Compound	Case	Theory	Remark	Result
amorphous gallium zinc oxide with an atomic Ga:Zn ratio of 2:1	O atom (bonded to 2 Ga and 1 Zn; 3.85 Å from the defect) (the higher in coupling of 2 such) at interstitial H (charge +1; as a hydroxyl; nearest metals Zn at 2.4 Å, Zn at 2.5 Å, Ga at 2.6 Å, Zn at 2.7 Å and Ga at 3.0 Å)	LAK on r²SCAN geometries	such values missed their lab check; a learned potential made the glass; includes a lasting rearrangement of the glass	C_Q(¹⁷O) 5.00 MHz
amorphous gallium zinc oxide with an atomic Ga:Zn ratio of 1:5	O atom (bonded to 4 Zn at 1.96 to 2.06 Å), defect-free, quenched sample 7	HSE06 on r²SCAN geometries	such values missed their lab check; a learned potential made the glass	C_Q(¹⁷O) 3.68 MHz
amorphous indium gallium oxide with an atomic In:Ga ratio of 3:1	O atom (bonded to 3 In; 1.73 Å from the defect) at interstitial H (charge +1; as a hydroxyl; nearest metals Ga at 2.4 Å, In at 2.6 Å, In at 2.7 Å, In at 2.9 Å and In at 3.1 Å)	LAK on r²SCAN geometries	such values missed their lab check; a learned potential made the glass	C_Q(¹⁷O) 3.60 MHz
amorphous indium gallium oxide with an atomic In:Ga ratio of 1:5	O atom (bonded to 3 Ga; 3.88 Å from the defect) at interstitial H (charge +1; as a hydroxyl; nearest metals Ga at 2.3 Å, Ga at 2.6 Å, Ga at 2.8 Å, Ga at 2.8 Å and Ga at 2.8 Å)	r2SCAN	such values missed their lab check; a learned potential made the glass	C_Q(¹⁷O) 6.00 MHz; EFG tensor asymmetry 0.47
amorphous indium zinc oxide with an atomic In:Zn ratio of 1:1	O atom (bonded to 2 In and 2 Zn at 2.05 to 2.19 Å), defect-free, quenched sample 7	r2SCAN	such values missed their lab check; a learned potential made the glass	C_Q(¹⁷O) -1.08 MHz; EFG tensor asymmetry 0.75
amorphous In-Zn oxide (In:Zn = 1:3)	O atom (bonded to 4 Zn; 2.80 Å from the defect) at an O vacancy holding one H (charge -1; as H on metal; the missing O was bonded to 3 In and 1 Zn; nearest metals In at 1.6 Å, In at 2.0 Å, Zn at 2.3 Å, In at 2.7 Å and In at 3.6 Å)	r2SCAN	such values missed their lab check; a learned potential made the glass; it may ionize in a larger cell; metals trap two of the electrons, and in HSE06 such forms are almost never as stable as charge +1	C_Q(¹⁷O) 2.78 MHz; EFG tensor asymmetry 0.31
amorphous indium gallium oxide with an atomic In:Ga ratio of 1:2	O atom (bonded to 2 In and 2 Ga; 2.74 Å from the defect) at interstitial H (charge -1; as H on metal; nearest metals In at 1.8 Å, Ga at 2.3 Å, Ga at 2.5 Å, In at 3.0 Å and In at 3.1 Å)	r2SCAN	such values missed their lab check; a learned potential made the glass; usually not the lowest form at this charge	C_Q(¹⁷O) 2.04 MHz; EFG tensor asymmetry 0.89
amorphous InGaZnO_x (In/Ga/Zn molar ratio 2/3/1)	O atom (bonded to 2 In and 1 Ga; 3.57 Å from the defect) at an O vacancy holding one H (charge -1; as H on metal; the missing O was bonded to 3 In; nearest metals In at 1.8 Å, In at 2.3 Å, In at 2.5 Å, Zn at 2.9 Å and Ga at 3.0 Å)	HSE06 on r²SCAN geometries	such values missed their lab check; a learned potential made the glass; metals trap two of the electrons, and in HSE06 such forms are almost never as stable as charge +1	C_Q(¹⁷O) 4.65 MHz
amorphous indium gallium oxide with an atomic In:Ga ratio of 1:1	O atom (of a hydroxyl; neighbours In at 2.16 Å (which has 5 O), In at 2.36 Å (6 O); H at 0.976 Å; 0.98 Å from the defect) at interstitial H (charge +1; as a hydroxyl; nearest metals In at 2.6 Å, In at 2.6 Å, In at 3.0 Å, In at 3.4 Å and In at 3.4 Å)	LAK on r²SCAN geometries	such values missed their lab check; a learned potential made the glass	C_Q(¹⁷O) -6.50 MHz; EFG tensor asymmetry 0.54
amorphous In-Ga oxide (In:Ga = 2:1)	O atom (bonded to 2 In and 1 Ga; 2.48 Å from the defect) at interstitial H (charge -1; as a hydroxyl; nearest metals In at 2.4 Å, In at 2.5 Å, In at 2.5 Å, In at 2.9 Å and Ga at 3.2 Å)	LAK on r²SCAN geometries	such values missed their lab check; a learned potential made the glass; it may ionize in a larger cell; metals trap two of the electrons, and in HSE06 such forms are almost never as stable as charge +1; includes a lasting rearrangement of the glass	C_Q(¹⁷O) 5.37 MHz
amorphous InGaZnO_x (In/Ga/Zn molar ratio 1/4/1)	O atom (bonded to 1 In, 2 Ga and 1 Zn at 1.89 to 2.27 Å), defect-free, quenched sample 5	HSE06 on r²SCAN geometries	such values missed their lab check; a learned potential made the glass	C_Q(¹⁷O) -1.74 MHz
amorphous gallium zinc oxide with an atomic Ga:Zn ratio of 5:1	O atom (bonded to 3 Ga and 1 Zn; 2.41 Å from the defect) at an O vacancy holding two H (charge 0; as two H on metals; the missing O was bonded to 3 Ga; nearest metals Ga at 1.9 Å, Ga at 2.1 Å, Ga at 2.6 Å, Ga at 3.0 Å and Ga at 3.4 Å)	r2SCAN	such values missed their lab check; a learned potential made the glass	C_Q(¹⁷O) 4.46 MHz; EFG tensor asymmetry 0.37
amorphous In-Zn oxide (In:Zn = 2:1)	O atom (bonded to 2 In and 1 Zn; to 2 In and 2 Zn without the defect; 3.01 Å from the defect) at an O vacancy (charge 0; the missing O was bonded to 3 In; nearest metals In at 1.3 Å, In at 1.7 Å, In at 3.4 Å, Zn at 3.5 Å and In at 3.5 Å)	LAK on r²SCAN geometries	such values missed their lab check; a learned potential made the glass; the structure isn't a minimum in HSE06; it may ionize in a larger cell; includes a lasting rearrangement of the glass	C_Q(¹⁷O) 3.32 MHz
amorphous InGaZnO_x (In/Ga/Zn molar ratio 1/1/2)	O atom (neighbours Ga at 1.98 Å (which has 4 O), In at 2.06 Å (6 O), In at 2.09 Å (5 O); 2.55 Å from the defect) at interstitial H (charge -1; as H on metal; nearest metals Zn at 1.6 Å, Ga at 1.7 Å, Ga at 3.5 Å, In at 3.5 Å and In at 3.6 Å)	HSE06 on r²SCAN geometries	such values missed their lab check; a learned potential made the glass; usually not the lowest form at this charge	C_Q(¹⁷O) 5.09 MHz; EFG tensor asymmetry 0.28
amorphous InGaZnO_x (In/Ga/Zn molar ratio 3/2/1)	O atom (bonded to 2 Ga and 1 Zn; 2.52 Å from the defect) at an O vacancy (charge +2; the missing O was bonded to 1 Ga and 3 Zn; nearest metals Zn at 2.4 Å, Zn at 2.5 Å, Zn at 2.6 Å, Ga at 2.7 Å and In at 3.1 Å)	HSE06 on r²SCAN geometries	such values missed their lab check; a learned potential made the glass	C_Q(¹⁷O) 5.49 MHz
amorphous InGaZnO_x (In/Ga/Zn molar ratio 3/1/1)	O atom (bonded to 4 In; 2.74 Å from the defect) at an O vacancy (charge 0; the missing O was bonded to 4 In; nearest metals In at 1.9 Å, In at 2.3 Å, In at 2.6 Å, In at 2.6 Å and In at 2.8 Å)	r2SCAN	such values missed their lab check; a learned potential made the glass; it may ionize in a larger cell	C_Q(¹⁷O) 3.32 MHz; EFG tensor asymmetry 0.43
amorphous In-Ga-Zn oxide (In:Ga:Zn = 2:1:3)	O atom (bonded to 2 In and 2 Zn; 2.79 Å from the defect) at an O vacancy holding one H (charge -1; as H on metal; the missing O was bonded to 2 In, 1 Ga and 1 Zn; nearest metals In at 2.0 Å, In at 2.2 Å, Zn at 2.5 Å, Ga at 3.0 Å and Zn at 3.1 Å)	LAK on r²SCAN geometries	such values missed their lab check; a learned potential made the glass; metals trap two of the electrons, and in HSE06 such forms are almost never as stable as charge +1; the sign means little, as η is near 1	C_Q(¹⁷O) -1.86 MHz
amorphous Ga-Zn oxide (Ga:Zn = 1:1)	O atom (bonded to 2 Ga and 1 Zn at 1.86 to 2.04 Å), defect-free, quenched sample 6	HSE06 on r²SCAN geometries	such values missed their lab check; a learned potential made the glass	C_Q(¹⁷O) 4.71 MHz
amorphous Ga2O3	O atom (of a hydroxyl; neighbours Ga at 1.91 Å (which has 4 O), Ga at 2.05 Å (6 O), Ga at 2.30 Å (6 O); H at 0.976 Å; 0.98 Å from the defect) at interstitial H (charge +1; as a hydroxyl; nearest metals Ga at 2.3 Å, Ga at 2.4 Å, Ga at 2.7 Å, Ga at 2.7 Å and Ga at 3.0 Å)	LAK on r²SCAN geometries	such values missed their lab check; a learned potential made the glass; the sign means little, as η is near 1	C_Q(¹⁷O) -6.04 MHz; EFG tensor asymmetry 0.86
amorphous InGaZnO_x (In/Ga/Zn molar ratio 4/1/1)	O atom (bonded to 3 In; 3.38 Å from the defect) at interstitial H (charge -1; as H on metal; nearest metals In at 1.8 Å, In at 2.1 Å, Zn at 3.0 Å, In at 3.1 Å and In at 3.4 Å)	r2SCAN	such values missed their lab check; a learned potential made the glass; usually not the lowest form at this charge	C_Q(¹⁷O) 4.38 MHz; EFG tensor asymmetry 0.17
amorphous InGaZnO_x (In/Ga/Zn molar ratio 10/1/1)	O atom (neighbours Ga at 1.89 Å (which has 3 O), In at 2.14 Å (5 O), In at 2.29 Å (5 O), In at 2.29 Å (6 O); 2.27 Å from the defect) at an O vacancy (charge 0; the missing O was bonded to 2 In and 1 Ga; nearest metals Ga at 1.5 Å, In at 1.6 Å, In at 2.3 Å, In at 3.2 Å and In at 3.5 Å)	HSE06 on r²SCAN geometries	such values missed their lab check; a learned potential made the glass	C_Q(¹⁷O) 3.18 MHz; EFG tensor asymmetry 0.58
reduced-density amorphous InGaZnO4 (ρ = 5.53 g cm⁻³)	O atom (neighbours Ga at 1.81 Å (which has 4 O), Ga at 1.83 Å (4 O), In at 2.26 Å (3 O); 2.77 Å from the defect) at an O vacancy with one H 2.5 Å away (charge -1; as H on metal; the missing O was bonded to 4 In; the metals nearest to the vacant site are In at 1.9 Å, In at 2.0 Å, In at 2.5 Å, In at 2.7 Å and Ga at 3.6 Å)	LAK on r²SCAN geometries	such values missed their lab check; a learned potential made the glass; metals trap two of the electrons, and in HSE06 such forms are almost never as stable as charge +1; includes a lasting rearrangement of the glass	C_Q(¹⁷O) 5.32 MHz; EFG tensor asymmetry 0.44
amorphous In-Ga-Zn oxide (In:Ga:Zn = 5:1:3)	O atom (neighbours Zn at 2.02 Å (which has 3 O), Zn at 2.04 Å (4 O), In at 2.12 Å (5 O), In at 2.18 Å (5 O); 2.82 Å from the defect) at an O vacancy holding one H (charge +1; as H on metal; the missing O was bonded to 2 In and 2 Zn; nearest metals In at 1.9 Å, Zn at 2.0 Å, Zn at 2.4 Å, In at 2.6 Å and Ga at 3.5 Å)	r2SCAN	such values missed their lab check; a learned potential made the glass	C_Q(¹⁷O) 3.72 MHz; EFG tensor asymmetry 0.40